According to ωB97X-D3(BJ), the gas-phase abstraction Rh(C2H4)2(acac) + NH2 → Rh(CH3C(O)CHC(CH2)O)(C2H4)2 + NH3 (acac: acetylacetonate) has a molar reaction entropy ΔrS at T = 298 K and p = 1 bar of 0.1 J/(mol K) and a ΔZPVE from reactants to products of 5.2 kJ mol⁻¹.
According to ωB97X-D3(BJ), the gas-phase ligand exchange ScCp3 + AlCl3 → ScCp2Cl + AlCpCl2 has a molar reaction entropy ΔrS at T = 298 K and p = 1 bar of 52.1 J/(mol K) and a ΔZPVE from reactants to products of -0.6 kJ mol⁻¹.
At the ωB97X-D3(BJ) level, the protonolysis reaction TaH3I2(g) + H2(g) → TaH4I(g) + HI(g) shows a molar reaction entropy ΔrS at T = 298 K and p = 1 bar of 23.0 J/(mol K) and a ΔZPVE from reactants to products of -0.6 kJ mol⁻¹.
At the ωB97X-D3(BJ) level, the protonolysis reaction BBr3(g) + CH3SH(g) → BBr2SCH3(g) + HBr(g) shows a molar reaction entropy ΔrS at T = 298 K and p = 1 bar of -11.6 J/(mol K) and a ΔZPVE from reactants to products of -2.9 kJ mol⁻¹.
According to ωB97X-D3(BJ), the gas-phase ligand exchange Ir(acac)(cod) + TiCl4 → Ir(cod)Cl + Ti(acac)Cl3 (acac: acetylacetonate, cod: 1,5-cyclooctadiene) has a molar reaction entropy ΔrS at T = 298 K and p = 1 bar of 34.3 J/(mol K) and a ΔZPVE from reactants to products of -2.4 kJ mol⁻¹.
According to ωB97X-D3(BJ), the gas-phase protolysis Hf(N(CH3)2)3Cp + N2H4 → Hf(N(CH3)2)2(NH2NH)Cp + HN(CH3)2 has a molar reaction entropy ΔrS at T = 298 K and p = 1 bar of -2.9 J/(mol K) and a ΔZPVE from reactants to products of 2.1 kJ mol⁻¹.
At the ωB97X-D3(BJ) level, the gas-phase protolysis Pt(MeCp)(CH3)3 + HI → Pt(MeCp)(CH3)2I + CH4 shows a molar reaction entropy ΔrS at T = 298 K and p = 1 bar of -16.0 J/(mol K).
According to ωB97X-D3(BJ), the gas-phase protolysis Co(EtCp)2 + HI → Co(EtCp)I + EtCpH (EtCpH: 1-ethylcyclopentadiene) has a molar reaction entropy ΔrS at T = 298 K and p = 1 bar of 79.6 J/(mol K) and a ΔZPVE from reactants to products of 10.3 kJ mol⁻¹.
According to ωB97X-D3(BJ), the gas-phase ligand exchange MoI4 + Zn(C2H5)2 → Mo(C2H5)I3 + Zn(C2H5)I has a molar reaction entropy ΔrS at T = 298 K and p = 1 bar of 9.5 J/(mol K) and a ΔZPVE from reactants to products of 0.2 kJ mol⁻¹.
According to ωB97X-D3(BJ), the gas-phase protolysis SiH2I2 + PH3 → PH2SiHI2 + H2 has a molar reaction entropy ΔrS at T = 298 K and p = 1 bar of -25.7 J/(mol K) and a ΔZPVE from reactants to products of -10.6 kJ mol⁻¹.
At the ωB97X-D3(BJ) level, the protonolysis reaction WF3I3(g) + HI(g) → WF2I4(g) + HF(g) shows a molar reaction entropy ΔrS at T = 298 K and p = 1 bar of -10.4 J/(mol K) and a ΔZPVE from reactants to products of 6.3 kJ mol⁻¹.
According to ωB97X-D3(BJ), the gas-phase insertion ReCl5 + SiH2 → Re(SiH2Cl)Cl4 (remark: the bond is only partly broken in the product) has a molar reaction entropy ΔrS at T = 298 K and p = 1 bar of -150.5 J/(mol K) and a ΔZPVE from reactants to products of 17.2 kJ mol⁻¹.
At the ωB97X-D3(BJ) level, the gas-phase ligand exchange Hf(N(CH3)2)4 + Zn(C2H5)2 → Hf(N(CH3)2)3(C2H5) + Zn(N(CH3)2)(C2H5) shows a molar reaction entropy ΔrS at T = 298 K and p = 1 bar of 12.0 J/(mol K) and a ΔZPVE from reactants to products of 0.6 kJ mol⁻¹.
At the ωB97X-D3(BJ) level, the protonolysis reaction SiHI2CH3(g) + HI(g) → SiHI3(g) + CH4(g) shows a molar reaction entropy ΔrS at T = 298 K and p = 1 bar of -17.8 J/(mol K) and a ΔZPVE from reactants to products of 8.4 kJ mol⁻¹.
At the ωB97X-D3(BJ) level, the gas-phase silylation Pt(MeCp)(CH3)3 + SiH4 → Pt(MeCp)(SiH3)(CH3)2 + CH4 shows a molar reaction entropy ΔrS at T = 298 K and p = 1 bar of -6.8 J/(mol K).
According to ωB97X-D3(BJ), the protonolysis reaction InCl3(g) + PH3(g) → In(PH2)Cl2(g) + HCl(g) has a molar reaction entropy ΔrS at T = 298 K and p = 1 bar of 10.9 J/(mol K) and a ΔZPVE from reactants to products of -2.4 kJ mol⁻¹.
At the ωB97X-D3(BJ) level, the gas-phase ligand exchange AlF3 + Al(N(CH3)2)3 → Al(N(CH3)2)F2 + Al(N(CH3)2)2F shows a molar reaction entropy ΔrS at T = 298 K and p = 1 bar of 28.0 J/(mol K) and a ΔZPVE from reactants to products of 1.1 kJ mol⁻¹.
According to ωB97X-D3(BJ), the formation of RuCl3 and CH3Cl from RuCl4 and CH3 via gas-phase abstraction (remark: a ground state's spin is unsure) has a molar reaction entropy ΔrS at T = 298 K and p = 1 bar of 29.6 J/(mol K) and a ΔZPVE from reactants to products of 17.7 kJ mol⁻¹.
According to ωB97X-D3(BJ), the formation of Mo(SiHCl2)Cl3 from MoCl4 and SiHCl via gas-phase insertion has a molar reaction entropy ΔrS at T = 298 K and p = 1 bar of -158.9 J/(mol K) and a ΔZPVE from reactants to products of 11.1 kJ mol⁻¹.
According to ωB97X-D3(BJ), the vapor-phase oxidative addition (OA) step RhH(PF3)3 + H2O → RhH2(OH)(PF3)3 (remark: a species has a lower, rearranged form) has a molar reaction entropy ΔrS at T = 298 K and p = 1 bar of -160.4 J/(mol K) and a ΔZPVE from reactants to products of 5.5 kJ mol⁻¹.
At the ωB97X-D3(BJ) level, the gas-phase protolysis SiH(CH3)3 + CH3C(O)OH → Si(CH3)3(OC(CH3)(O)) + H2 shows a molar reaction entropy ΔrS at T = 298 K and p = 1 bar of -44.9 J/(mol K) and a ΔZPVE from reactants to products of -19.9 kJ mol⁻¹.
At the ωB97X-D3(BJ) level, the gas-phase protolysis IrH(CO)4 + HI → IrI(CO)4 + H2 shows a molar reaction entropy ΔrS at T = 298 K and p = 1 bar of -29.5 J/(mol K) and a ΔZPVE from reactants to products of -7.6 kJ mol⁻¹.
According to ωB97X-D3(BJ), the gas-phase protolysis Ni(CH2CHCH2)Cp + (CH3)2NNH2 → Ni(CH3N(CH3)NH)Cp + CH3CHCH2 has a molar reaction entropy ΔrS at T = 298 K and p = 1 bar of 10.3 J/(mol K) and a ΔZPVE from reactants to products of -2.7 kJ mol⁻¹.
At the ωB97X-D3(BJ) level, the protonolysis reaction SiCl(CH3)2(OH)(g) + H2O(g) → SiCl(CH3)(OH)2(g) + CH4(g) shows a molar reaction entropy ΔrS at T = 298 K and p = 1 bar of -9.9 J/(mol K) and a ΔZPVE from reactants to products of 2.1 kJ mol⁻¹.
At the ωB97X-D3(BJ) level, the reaction of Co(acac)2 with SiH2I2 in the gas phase to give Co(acac)I and SiH2IOC(CH3)(CHC(CH3)(O)) (acac: acetylacetonate) shows a molar reaction entropy ΔrS at T = 298 K and p = 1 bar of 18.7 J/(mol K) and a ΔZPVE from reactants to products of 3.8 kJ mol⁻¹.